{"formula": "Ta3W", "case": "slab cut parallel to the (110) plane, thickness ≈ 9 Å, Re substituted for the outermost W", "xc": "DFT-PBEsol", "vacuum work function [eV]": 4.71}
{"formula": "hexagonal OPb3Zr5", "sg": "P63/mcm, hexagonal", "case": "F_O defect, 1 out of 4", "xc": "DFT-HSE06", "substitutional energy [eV]": 1.09}
{"formula": "tetragonal Fe2Mn4NiPdPt2", "sg": "I4mm, tetragonal", "xc": "DFT-r2SCAN", "DOS within ~0.4 eV of E_F [states/eV per atom]": 0.561, "spin polarization near the Fermi level [%]": -49.61, "largest on-site spin moment [μ_B]": 4.175}
{"formula": "wurtzite SZn", "sg": "P63mc, hexagonal", "case": "substitutional vanadium impurity at the Zn site, 1 out of 24", "xc": "SOGGA", "calculated HOMO-LUMO gap [eV]": 0.000}
{"formula": "rhombohedral CdCl6Sn", "sg": "R-3, rhombohedral", "case": "neutral Sn_i defect, 32-atom supercell, referenced to the pure elements", "xc": "DFT-HSE06", "remark": "doubtful: it includes the strain energy of another functional's geometry", "defect formation energy [eV]": 0.46}
{"formula": "Mg2Zn3S5", "sg": "Imm2", "xc": "DD-RSH-CAM", "calculated largest energy gap near the Fermi level [eV]": 4.496, "calculated HOMO-LUMO gap [eV]": 4.496}
{"formula": "tetragonal MoSiV2", "sg": "P42/mmc, tetragonal", "xc": "PET-OMat-S (machine-learned potential)", "G_H [GPa]": 112.0, "polycrystalline Young's modulus (Hill) [GPa]": 283.4, "elastic constant C11 [GPa]": 364.6, "elastic constant C12 [GPa]": 121.7, "elastic constant C13 [GPa]": 117.3, "elastic constant C33 [GPa]": 369.4}
{"formula": "monoclinic Bi2Pd6Sn", "sg": "Cm, monoclinic", "case": "Al_Sn defect, 1 out of 4", "xc": "r2SCAN+SOC", "DOS within ~0.4 eV of E_F [states/eV per atom]": 0.378}
{"formula": "cubic Mn3Pt", "sg": "Pm-3m, cubic", "case": "(311) face, film thickness 4.3 Å", "xc": "DFT-PBEsol", "remark": "doubtful", "vacuum work function [eV]": 4.42}
{"formula": "Ga6PAs3Sb2", "sg": "C2", "case": "In substituting for Ga (next to 2 As, 1 P and 1 Sb), 1 in 24", "xc": "DFT-r2SCAN", "substitutional energy [eV]": 0.20}
{"formula": "tetragonal Co2RhSc3", "sg": "P4/mmm, tetragonal", "case": "(101) face, film thickness 8.9 Å", "xc": "DFT-HSE06", "remark": "doubtful", "vacuum work function [eV]": 3.51}
{"formula": "tetragonal AgHfPd2", "sg": "P4/mmm, tetragonal", "case": "(110) face, film thickness 12.0 Å", "xc": "DFT (LDA)", "remark": "doubtful: it includes the strain energy of another functional's geometry", "surface formation energy [J/m^2]": 1.80}
{"formula": "tetragonal CoRh", "sg": "P4mm, tetragonal", "case": "(110) face, film thickness 3.7 Å", "xc": "DFT-PBEsol", "vacuum work function [eV]": 4.97}
{"formula": "tetragonal Ag3Al3Cu", "sg": "I4mm, tetragonal", "case": "(110) face, film thickness 4.2 Å", "xc": "DFT-HSE06", "calculated energy band gap [eV]": 0.00}
{"formula": "triclinic BiO3Sc", "sg": "P-1, triclinic", "xc": "DFT-r2SCAN", "median photon energy of the optical transitions [eV]": 6.709}
{"formula": "trigonal Cl6CsInMn", "sg": "P312, trigonal", "xc": "optB88-vdW", "remark": "doubtful", "hole eff. mass (directional harmonic avg.) [m₀]": 5.309}
{"formula": "trigonal Al6IrSi2", "sg": "P31m, trigonal", "xc": "SCAN", "remark": "doubtful", "DOS within ~0.4 eV of E_F [states/eV per atom]": 0.255}
{"formula": "orthorhombic Se3Sn2Te", "sg": "Pmn21, orthorhombic", "case": "isolated sheet, number of layers: 1", "xc": "DFT (LDA)", "remark": "doubtful: it includes the strain energy of another functional's geometry", "formation energy per atom [eV atom⁻¹]": -0.18}
{"formula": "CdHgZn2Te4", "sg": "Cm", "case": "(010) surface, 6.6 Å film", "xc": "PBEsol+D3(BJ)", "remark": "doubtful: it includes the strain energy of another functional's geometry", "surface formation energy [J/m^2]": 0.48}
{"formula": "La4PdPSeS", "sg": "P2/m", "xc": "HISS", "DOS within ~0.4 eV of E_F [states/eV per atom]": 0.462, "G_H [GPa]": 35.94, "polycrystalline Young's modulus (Hill) [GPa]": 92.88, "mixing enthalpy with respect to P2/m La4PdPS2 and P2/m La4PdPSe2 [meV/atom]": -0.495, "Hill-averaged Poisson ratio": 0.292, "longitudinal acoustic velocity (polycrystalline average) [km s⁻¹]": 4.489}
{"formula": "monoclinic CaIn6Pd6", "sg": "C2/m, monoclinic", "case": "neutral Ca_In defect (6-fold site), 26-atom simulation cell", "xc": "DFT-PBEsol", "DOS within ~0.4 eV of E_F [states/eV per atom]": 0.458}
{"formula": "tetragonal CdSe", "sg": "P42/mnm, tetragonal", "case": "(001) face, film thickness 8.6 Å", "xc": "HSEsol", "remark": "doubtful: it includes the strain energy of another functional's geometry", "surface formation energy [J/m^2]": 0.37}
{"formula": "trigonal Al2As3In4P3", "sg": "P3m1, trigonal", "xc": "HSEsol", "calculated largest energy gap near the Fermi level [eV]": 1.310, "calculated HOMO-LUMO gap [eV]": 1.310}
{"formula": "monoclinic Cd4HgTe5", "sg": "Cm, monoclinic", "xc": "PET-OMat-S (machine-learned potential)", "formation energy per atom [eV atom⁻¹]": -0.40}
{"formula": "Mg3La3Pd2In", "sg": "P-62m", "case": "(10-10) surface, 6.5 Å film", "xc": "DFT-PBEsol", "vacuum work function [eV]": 2.78}
{"formula": "hexagonal Mn5Rh", "sg": "P-62m, hexagonal", "case": "(10-10) face, film thickness 15.1 Å", "xc": "DFT-HSE06", "calculated energy band gap [eV]": 0.00}
{"formula": "orthorhombic NaP2S6Sc", "sg": "Fdd2, orthorhombic", "case": "Zr_Sc defect, 1 out of 4", "xc": "DFT-r2SCAN", "M_tot per cell [μ_B]": 1, "largest on-site spin moment [μ_B]": 0.502}
{"formula": "In4SSe3", "case": "Ga_In defect (site 1 of 4) in a sheet, doped with 25% gallium", "xc": "DFT-r2SCAN", "remark": "doubtful", "electron affinity [eV]": 4.24}
{"formula": "monoclinic In2Sb2SeTe5", "sg": "Cm, monoclinic", "case": "neutral Te_In defect (6-fold site), 30-atom supercell, referenced to the pure elements", "xc": "PET-MAD-S 1.6 (machine-learned potential)", "remark": "doubtful: it includes the strain energy of another functional's geometry", "defect formation energy [eV]": 1.28}
{"formula": "orthorhombic Sb2Te3", "sg": "Fdd2, orthorhombic", "case": "(110) face, film thickness 9.5 Å", "xc": "DFT-PBEsol", "electron affinity [eV]": 4.05}
{"formula": "orthorhombic Co7Ni2Pd3", "sg": "Amm2, orthorhombic", "xc": "DFT-PBEsol", "a-axis lattice constant [Å]": 8.170, "lattice parameter b [Å]": 2.576, "lattice constant c [Å]": 13.21}
{"formula": "La2Mn2O3Se2", "sg": "I4/mmm", "case": "(100) surface, 6.0 Å film", "xc": "DFT-r2SCAN", "remark": "not the ground state", "net magnetic moment μ [μ_B/atom]": 1.10}